Computed values

Zr<sub>4</sub>ON<sub>3</sub> (310) (No. 221) by PBEsol → surface energy σ 2.00 J m-2
charge-disproportionated FeCaO<sub>3</sub> (001) by r2SCAN → surface energy σ 1.21 J m-2
AlRuLu<sub>2</sub> (211) (No. 123) by r2SCAN → surface energy σ 1.61 J m-2
SnMgLi<sub>2</sub>Se<sub>4</sub> (110) (No. 31) by r²SCAN+rVV10 → surface energy σ 0.41 J m-2
WRbO<sub>3</sub> (210) (No. 221) by PBEsol → surface energy σ 1.08 J m-2
ZrGe (100) (No. 225) by PBEsol → surface energy σ 1.07 J m-2
GeO<sub>2</sub> (011) (No. 60) by r2SCAN → surface energy σ 1.38 J m-2
GaOBr (010) (No. 29) by r²SCAN+rVV10 → surface energy σ 0.11 J m-2
Th2GeC (R-3m), (10-14) surface by r²SCAN+rVV10 → surface energy σ 1.06 J m-2
AlBeHgCuTe<sub>4</sub> (210) (No. 17) by r²SCAN+rVV10 → surface energy σ 0.44 J m-2
Au<sub>3</sub>Cu<sub>6</sub>Ge (001) (No. 11) by r2SCAN → surface energy σ 0.94 J m-2
Hf<sub>4</sub>MgN<sub>2</sub>S<sub>4</sub> (101) (No. 10) by r2SCAN → surface energy σ 0.91 J m-2